DFT results

Compound; Symmetry; System; Method; Remark; Result
Cd3Zn2S2Te3; Imm2; (100) surface, 8.6 Å film; HISS; -; conduction band minimum below the vacuum level 3.6 eV
tetragonal CrIr2Rh intermetallic; I4/mmm; (1 0 0) surface plane, 3.8 Å film; DFT-PBEsol; -; surface formation energy 3.2 J/m^2
BaTeSe; Imm2; -; PET-MAD-S 1.6 (machine-learned potential); -; lowest q = 0 optical phonon frequency ν_opt (minus sign if imaginary) -48.59 1/cm
monoclinic TeAsI; P21/m; nanosheet, 4 layers; rVV10; -; conduction band minimum below the vacuum level 4.6 eV
rhombohedral ScTi3Fe8 intermetallic; R3m; -; DFT-r2SCAN; doubtful; "near-Fermi-level density of states (DOS, window half-width ≈ 0.4 eV) 0.559 states/eV per atom; spin polarisation in the vicinity of the Fermi level -12.50 %; largest local spin magnetic moment μ_spin 2.534 Bohr magnetons"
marcasite-type ruthenium dinitride; -; molybdenum atom occupying a ruthenium lattice site (MoRu), 1 in 8; DFT-r2SCAN; -; substitution energy E_sub -0.6 eV
monoclinic AuSb3Se3; P21/m; silicon atom occupying an antimony lattice site (SiSb) (next to 2 Au and 3 Se), 1 in 12; DFT-HSE06; -; near-Fermi-level density of states (DOS, window half-width ≈ 0.4 eV) 0.257 states/eV per atom
monoclinic Mg2Pb2S3Se; Pm; antimony atom occupying a sulfur lattice site (SbS) (site 3 of 3), 1 in 12; DFT (LDA); -; substitution energy E_sub 2.9 eV
monoclinic In5AlP6 (indium aluminum phosphide); C2; tellurium atom occupying a phosphorus lattice site (TeP) (site 3 of 3), 1 in 18; r²SCAN+SOC; doubtful: it includes the strain energy of another functional's geometry; substitution energy E_sub 1.2 eV
trigonal Ta2TiSiC4(11-20); P3m1; 4.9 Å film; DFT-PBEsol; -; VBM depth below vacuum 4.3 eV
Hf2S3Se; Pm; sheet, 1 layer; r²SCAN+D3(BJ); -; VBM depth below vacuum 6.3 eV
rhombohedral CaLa2ZrO6 (calcium lanthanum zirconium oxide); R3; hafnium atom occupying a lanthanum lattice site (HfLa) (site 2 of 2), 1 in 6; r²SCAN+SOC; -; "calculated largest energy gap near the Fermi level 3.811 eV; calculated occupied-unoccupied gap 0.645 eV"
Ba3Sr2Pt intermetallic; -; (100)-oriented film, about 9 Å thick (on the ordered crystal's own axes), with La for the outermost Ba; DFT-r2SCAN; -; workfunction 2.8 eV
tetragonal Ni2AuGa intermetallic; P4/mmm; neutral gold-on-nickel antisite defect (AuNi), 32-atom cell; DFT-r2SCAN; -; near-Fermi-level density of states (DOS, window half-width ≈ 0.4 eV) 0.389 states/eV per atom
Pb2ZrTiO6; Cm; N substituting for O (next to 2 Zr), 1 in 18; DFT-PBEsol; -; "calculated largest energy gap near the Fermi level 1.922 eV; calculated occupied-unoccupied gap 0.058 eV"
Ga3AlSe4; P63mc; neutral Se vacancy (site 4 of 4), 48-atom cell; HSE06+D3(BJ); -; "calculated largest energy gap near the Fermi level 0.995 eV; calculated occupied-unoccupied gap 0.995 eV"
VW2Ge3Si3; I4mm; (110) surface, 9.1 Å film; DFT-HSE06; -; workfunction 4.3 eV
NbVMo8Si6; C2; neutral Si vacancy (next to 8 Mo and 2 Si), 32-atom cell; TM; -; near-Fermi-level density of states (DOS, window half-width ≈ 0.4 eV) 0.669 states/eV per atom
Rb2PdH2; I4/mmm; (001) surface, 12.7 Å film; DFT-PBEsol; -; surface formation energy 0.1 J/m^2
ScTe; P63/mmc; -; DFT-HSE06; -; near-Fermi-level density of states (DOS, window half-width ≈ 0.4 eV) 0.507 states/eV per atom
PrCu2Ge2; I4/mmm; (100) surface, 4.1 Å film; DFT-PBEsol; -; "⟨dNN⟩ 2.514 Å; slab thickness between the outermost nuclei 2.393 Å; shortest interatomic contact 2.395 Å"
tetragonal LaY2Cu intermetallic; P4/mmm; (1 1 0) surface plane, 9.9 Å film; mBEEF; -; workfunction 3.0 eV
LaRuNiAs2; P4/nmm; (100) surface, 6.4 Å film; PET-OMat-S (machine-learned potential); -; surface formation energy 1.2 J/m^2
MoSi2-type Ti2Pd; I4/mmm; yttrium atom occupying a titanium lattice site (YTi), 1 in 18; OFR2; -; near-Fermi-level density of states (DOS, window half-width ≈ 0.4 eV) 0.785 states/eV per atom